formula; system; method; remark; result
fluorinated monoclinic HfO2(-111) at a coverage of 18.3 F nm⁻²; one impact of a neutral 25 eV F atom, incident along the normal, on a line that passes 1.14 Å from F 1.0 Å above the top and 1.30 Å from Hf 0.5 Å below the top, slab at 0 K; r²SCAN+rVV10 on r²SCAN geometries; "not checked against measurements; one trajectory, not a mean"; lasting energy change (of the relaxed slab holding the F and whatever left it, at rest, over the untouched slab and the free projectile) -0.67 eV
initially clean Si(100)-p(2×2) buckled-dimer surface with Cl at a coverage of 10.2 × 10¹⁴ cm⁻²; one impact of a neutral 25 eV Ar atom, incident along the normal, aimed at a point 0.1 Å from the middle of the widest gap between the top atoms, on a line that passes 0.29 Å from Cl 1.1 Å below the top and 0.60 Å from Si 3.0 Å below the top, slab at 0 K; r²SCAN+rVV10 on r²SCAN geometries; "not checked against measurements; one trajectory, not a mean"; total-energy difference, final state (relaxed slab, departed species at rest) minus initial state (undisturbed slab, free projectile) 4.24 eV